* neutral aqueous hydrolysis of the Si-O bond in the HSQ model cluster SiH2(OSiH3)-OSiH3, in neat water with 3 additional explicit waters, associative route: PBE0-D3(BJ)/SMD//B3LYP-D4 (remark: this method missed its lab check) Gibbs energy of the reactant complex relative to the separated reactants (25 °C) 24.4 kJ/mol, Gibbs energy of the first intermediate relative to the separated reactants (adduct, 25 °C) 47.8 kJ/mol, Gibbs energy of the second transition state relative to the separated reactants (H transfer, 25 °C) 69.0 kJ/mol, Gibbs energy of the second intermediate relative to the separated reactants (adduct, 25 °C) 67.9 kJ/mol, Gibbs energy of the product complex relative to the separated reactants (25 °C) 25.8 kJ/mol
* In-Zn-O in the amorphous phase (In:Zn at. ratio 1:1), O atom (of a hydroxyl; neighbours Zn at 2.08 Å (which has 4 O), Zn at 2.08 Å (4 O), Zn at 2.23 Å (4 O); H at 0.971 Å; 0.97 Å from the defect) at interstitial H (charge +1; as a hydroxyl; nearest metals Zn at 2.5 Å, Zn at 2.6 Å, Zn at 2.6 Å, Zn at 2.7 Å and Zn at 2.7 Å), broadening width 1 eV, energies corrected to reproduce the experimental peak in ZnO: r2SCAN with half a core hole (remark: not checked against measurements; a learned potential made the glass; the structure isn't a minimum in HSE06; includes a lasting rearrangement of the glass) peak cross-section of the O K-edge absorption (1st of 3 peaks) 1.21 Mb, peak cross-section of the O K-edge absorption (2nd of 3 peaks) 1.25 Mb, peak cross-section of the O K-edge absorption (3rd of 3 peaks) 0.71 Mb
* CCCCC(ads) → CCCC(ads) + C(ads) on mixed-terminated (Al/Co) CoAl(110): rev-vdW-DF2 C-C distance in the transition state (breaking bond) 1.91 Å, magnitude of the transition state's imaginary frequency (rigid slab) 364 cm-1, net Bader charge on the adsorbate in the transition state -3.30 e, zero-point correction to the forward barrier -0.04 eV
* initially clean Cu(100) after adsorption of 3.9 Br atoms per nm², reaction 1/2 Br2(g) → Br(surface), 1.01 nm² supercell: RPBE//r2SCAN+rVV10 (remark: r2SCAN+rVV10 missed its lab check) mean reaction energy (from zero up to this coverage) -1.55 eV, mean reaction energy (from 1.0 per nm² up to this coverage) -1.56 eV
* gas-phase EI fragmentation HCOOH + e⁻ → [O2CH]⁺ (rearrangement ion) + H + 2e⁻, parent molecule: formic acid: ωB97M-V//ωB97X-D3(BJ) thermochemical threshold energy at 0 K 12.20 eV
* OH-terminated amorphous InGaZnO4 (6.9 OH nm⁻²), reaction [C4H9S]* + HfCl4 → Cl* + [C4H9S]HfCl3 at a full inhibitor layer of butanethiol (bound by BuSH + OH* → C4H9S* + H2O; 5.2 per nm²), 1.16 nm² supercell, gas pressure 10 Pa: transition-state theory on r2SCAN+rVV10 (remark: not checked against measurements; in the adsorbed product the ligand only bridges to the surface; one patch of a glass that a learned potential made; the separated products may be too high; the slab has a lower form; with estimated vibrations) Arrhenius activation energy of desorption of the gaseous product (250 °C) 1.33 eV, log10 of the prefactor of desorption of the gaseous product in s⁻¹ (250 °C) 21.5, log10 of the rate constant of desorption of the gaseous product in s⁻¹ (250 °C) 8.7
* monoclinic HfO2 [P21/c, no. 14], Co_{i} center, charge +2, spin 1/2, about Ci symmetry, nucleus: O with 1 Co at 1.89 Å and 3 Hf at 2.15 to 2.22 Å, 1.89 Å from the atom with the most spin, mean of 2 alike: DD-PBE0 on HSE06 geometries isotropic ¹⁷O hyperfine coupling a 0.47 MHz, axial ¹⁷O hyperfine coupling b (A∥ = a + 2b) 1.98 MHz, quadrupole coupling eQVzz/h of ¹⁷O -3.75 MHz, net spin on the atom (in its Voronoi cell) -0.018 electrons
* HfO4Si [I41/amd, no. 141], F_{i} center: r2SCAN with HSE06 band edges + a polaron self-interaction correction (remark: a lower state may be missing; a charge may not be stable; such peaks were too low in GaN) emission peak if radiative (electron capture at charge 0) 2.92 eV
* [Co(C3H4N2)(H2O)5]3+ in water, octahedral, quintet, ligand bound by 1 ring N, protonated at ring N; ligand, in any protonation state: imidazole: ωB97M-V/SMD//B3LYP-D4 with no outer waters (remark: a ligand is largely a radical, so the oxidation state is only formal; a species may have a lower form) Wiberg bond order from Co to the ligand's ring N 0.17, Wiberg bond order from Co to water 0.16
* Sr-doped polar orthorhombic ZrO2 (Pca2₁) with Sr on 3.12% of cation sites and charge-compensating vacancies on 1.56% of O sites, epitaxial constraint: polar phase (111), biaxial strain -3%, orientation of lowest energy for this phase, 1 SQS, Zr31SrO63: r2SCAN (remark: not checked against measurements) energy relative to the polar Pca21 film -0.4 meV per formula unit
* free-standing (-101) slab of monoclinic (P21/c) ZrO2 with 8 cation layers, added O coverage of 1 per 35 Å² on each face, bound as peroxide: r2SCAN+rVV10 (remark: not checked against measurements) effective coordination number in cation layer 7 (counted from the face with the higher vacuum level) 6.8, effective coordination number in cation layer 8 (counted from the face with the higher vacuum level) 5.9
* amorphous Si3N4 with 4.3×10¹⁴ cm⁻² NH2 and 4.3×10¹⁴ cm⁻² NH, reaction [C2H3O2]* + Ru(chd)(CO)3 → [C2H3O2]Ru(chd)(CO)2* + CO (Ru(chd)(CO)3 = tricarbonyl(1,3-cyclohexadiene)ruthenium) at a full inhibitor layer of acetic acid (bound by AcOH + NH2* → C2H3O2* + NH3; 4.3 per nm²), less one molecule per cell,, 1.16 nm² supercell, gas pressure 10 Pa: transition-state theory on rev-vdW-DF2//r2SCAN+rVV10 (remark: not checked against measurements; from a constrained structure, not a true saddle; its edge-sharing tetrahedra may be unusually reactive; one patch of a glass that a learned potential made; the slab has a lower form; with estimated vibrations) log10 of the rate constant of the reaction from the adsorbed state in s⁻¹ (250 °C) -3.9
* molybdenum phosphide (MoP) [P-6m2, no. 187], freestanding 3.02-nm-thick (0001)-oriented thin film, 19-layer slab, P-terminated on both sides: RPBE on rescaled r2SCAN geometries (remark: not checked against measurements) excess energy over the bulk crystal (0 K, surplus atoms referred to black P) 0.065 eV/atom, excess energy per nominal surface area (0 K, surplus atoms referred to black P) 1.08 J/m²
* Ir [Fm-3m, no. 225], freestanding 1.77-nm-thick (110)-oriented thin film, [1-10] transport, 13 ML slab, 300 K: PBEsol + non-self-consistent spin-orbit coupling on rescaled r2SCAN geometries (remark: not checked against measurements) ballistic conductance per width (Fermi level shifted by -0.2 eV) 30.6 G₀/nm, ballistic conductance per width (Fermi level shifted by -0.1 eV) 30.1 G₀/nm, ballistic conductance per width (Fermi level shifted by +0.1 eV) 31.0 G₀/nm, ballistic conductance per width (Fermi level shifted by +0.2 eV) 31.3 G₀/nm
* Si(110) surface with all other sites capped by H, band of the Si-H stretch of SiH bonded to three Si (2 modes per cell) at the reacting site after the step Cl* + H* → HCl(g) (at two bonded surface atoms (Si-Cl and Ge-H)), 1.3 nm² surface cell: rev-vdW-DF2 (remark: the product may have lower forms) harmonic wavenumber (intensity-weighted mean) 2065 cm-1
* Mo(110) (clean surface), reaction GaCl3 → GaCl2* + Cl* at a full inhibitor layer of aniline (bound by aniline → C6H6N* + ½ H2; 2.6 per nm²), less one molecule per cell,, surface cell area 1.54 nm²: optB88-vdW//r2SCAN+rVV10 (remark: not checked against measurements; the top may be a constrained point on the way into the layer) transition-state energy (relative to the separated reactants) -0.25 eV
* Mn on the Al site at the (112)[1-10] symmetric tilt grain boundary of θ-CuAl2, solute coverage of 1.21 nm⁻²: r2SCAN (remark: may include another fault beside the boundary; a lower structure may exist) shortest Mn-Cu distance 2.64 Å, shortest Mn-Al distance 2.68 Å, expansion normal to the boundary, relative to the clean one -0.03 Å, magnetic moment of the Mn solute 3.71 μB
* isolated system of one neutral argon atom and one neutral cadmium atom, lowest electronic state found, classical scattering, repulsive part of the potential, vs. center-of-mass energy: scalar-relativistic Hartree-Fock (remark: not checked against measurements; the basis may hold a barely bound electron too tightly) momentum-transfer cross section (at 3000 eV) 0.659 Å²
* the gas-phase dissociative electron attachment e⁻ + SiCl3(NEtMe) → SiCl3⁻ + NEtMe: ωB97M-V//ωB97X-D3(BJ) (remark: not checked against measurements) thermochemical threshold energy at 0 K 1.17 eV
* amorphous Ga2O3, O atom (bonded to 3 Ga; 3.42 Å from the defect) at an O vacancy holding one H (charge -1; as H on metal; the missing O was bonded to 3 Ga; nearest metals Ga at 1.1 Å, Ga at 1.6 Å, Ga at 2.5 Å, Ga at 3.1 Å and Ga at 3.4 Å): HSE06 on r2SCAN geometries (remark: such values missed their lab check; a learned potential made the glass; metals trap two of the electrons, and in HSE06 such forms are almost never as stable as charge +1) quadrupole coupling C_Q of ¹⁷O 6.14 MHz
* hexagonal MoTe2, In_{Mo} center: DD-RSH-CAM (remark: this charge state isn't settled) distance from the In atom to its nearest neighbour, Te (charge +1) 2.86 Å, displacement of the In atom from the lattice site (charge +1) 0.30 Å, distance from the In atom to its nearest neighbour, Te (charge 0) 2.84 Å, displacement of the In atom from the lattice site (charge 0) 0.27 Å, distance from the In atom to its nearest neighbour, Te (charge -1) 2.87 Å, displacement of the In atom from the lattice site (charge -1) 0.11 Å
* reaction of Al(N(CH3)2)3* with TaF5* to form Al(N(CH3)2)3F* and TaF4* on Al-terminated Al3Ta(110): r2SCAN+rVV10//rev-vdW-DF2 (remark: this method puts whole depositions too far uphill) reaction energy (each species adsorbed separately) 0.11 eV
* InP [F-43m], in shear on (111) along [-1-12], other stresses relaxed: r2SCAN stiffness of the softest long-wavelength acoustic wave (at 21% shear strain) 5.3 GPa, stiffness of the softest long-wavelength acoustic wave (at 28% shear strain) 0.6 GPa
* Ge dangling bond (backed by three Ge) with added H near the interface of nitrided GeO2 on Ge(001), 0.9 Å deep in Ge, measured from interface 2: HSE06 (remark: one site in one model) net spin moment (charge state 0) 0.00 μB